First-principles data

## sodium chromium nitride NaCrN2 in I-42d, neutral Na vacancy defect (Vac_Na), 32-atom host supercell
DFT-PBE results
avg. 1NN radial relaxation around the defect (+ outward, − inward): 0.065 Å
greatest distance moved by any host atom: 0.342 Å

## MnP2SnSe5S, nanosheet
DFT (r2SCAN) results
EA: 3.92 eV

## cobalt aluminum oxide CoAl2O4 in Fd-3m, neutral Co on the Al site (Co_Al), 28-atom supercell, referenced to the pure elements
DFT-PBE results
remark: doubtful: it includes the strain energy of another functional's geometry
defect formation energy: 4.66 eV

## Ga2Al3As5 in Imm2, (100) surface, 6.1 Å film
SevenNet-0 (machine-learned potential) results
surface energy per unit area: 0.58 J/m²